Compound	Space group	System	Theory	Remark	E_surf [J m-2]
cubic calcium zinc fluoride (Ca7ZnF16)	Fm-3m	(111)-oriented surface	DFT (r2SCAN)	-	0.46
monoclinic copper germanide (Cu13Ge2)	C2/m	(510)-oriented surface	DFT (r2SCAN)	-	1.30
tetragonal silver copper indium telluride (AgCuIn2Te4)	I-4	(101)-oriented surface	r²SCAN+rVV10	-	0.46
cubic lutetium cadmium oxide (Lu2CdO4)	Fd-3m	(111)-oriented surface	DFT (r2SCAN)	-	1.47
hexagonal Zr-Cu-Bi compound Zr6CuBi2	P-62m	(10-10)-oriented surface	DFT (r2SCAN)	-	1.42
triclinic calcium bismuth tantalum oxide (CaBiTaO5)	P1	(001)-oriented surface	DFT (r2SCAN)	-	0.81
wurtzite-derived Mg2PN3	-	(010)-oriented surface	DFT (r2SCAN)	-	1.63
Bi3Ta12SbO36	Cm	(100) surface	DFT (r2SCAN)	-	0.91
MgHgTe2	R3m	(01-18) surface, another cut	r²SCAN+rVV10	-	0.43
tetragonal lanthanum yttrium oxide (La2Y2O)	P4/mmm	(111)-oriented surface	r²SCAN+rVV10	-	1.15
monoclinic sodium metazirconate	C2/m	(131)-oriented surface	DFT (r2SCAN)	-	0.83
cubic copper vanadium telluride (CuV2Te4)	Fd-3m	(211)-oriented surface	r²SCAN+rVV10	-	0.67
Ca2Rh3Zn	R-3m	(11-23) surface	DFT (r2SCAN)	-	1.37
hexagonal Sr-Ga-Sn compound SrGaSn	P6_3/mmc	(10-13)-oriented surface	r²SCAN+rVV10	-	0.79
orthorhombic gold silicide (AuSi)	Cmcm	(001)-oriented surface	r²SCAN+rVV10	-	1.14
hexagonal Ti-Ir-Zn compound TiIrZn	P6_3/mmc	(0001)-oriented surface	DFT (r2SCAN)	-	1.77
MgHg2Te3	Cc	(22-1) surface	r²SCAN+rVV10	-	0.37
Na2Te2O5	C2/c	(001) surface	DFT (r2SCAN)	-	0.28
tetragonal Ba-Zn compound BaZn11	I4_1/amd	(211)-oriented surface	DFT (r2SCAN)	-	1.02
orthorhombic Tm-Au-Al compound TmAuAl2	Cmcm	(021)-oriented surface	DFT (r2SCAN)	-	1.37
monoclinic lanthanum cobalt nitride (LaCoN3)	C2/m	(11-1)-oriented surface, treated as non-magnetic	DFT (r2SCAN)	-	0.55
trigonal Ba3O2Br	P-3m1	(01-12)-oriented surface	DFT (r2SCAN)	-	0.27
hexagonal Ta3AsTe3	P6_3/m	(11-20)-oriented surface	DFT (PBEsol)	-	1.05
α-Ti2Se	-	(100)-oriented surface	r²SCAN+rVV10	-	1.49
CaHg3Sn	Pm-3m	(221) surface	DFT (r2SCAN)	-	0.42
orthorhombic scandium platinum silicide (Sc2Pt3Si5)	Ibam	(011)-oriented surface	DFT (r2SCAN)	-	1.33
tetragonal CdIn2GeAs4	I-42m	(211)-oriented surface	DFT (r2SCAN)	-	0.65
rhombohedral bismuth selenide (Bi10Se3)	R-3m	(0001)-oriented surface	r²SCAN+rVV10	-	0.26
monoclinic TiSi2O6	C2/c	(110)-oriented surface	r²SCAN+rVV10	-	1.54
monoclinic SrLaZnRuO6	Pc	(100)-oriented surface	DFT (r2SCAN)	may be polar	1.27
Cu5Sn2Te7	C2	(31-1) surface	DFT (r2SCAN)	-	0.37
pyroxene CaNiGe2O6	-	(22-1)-oriented surface	r²SCAN+U	-	1.07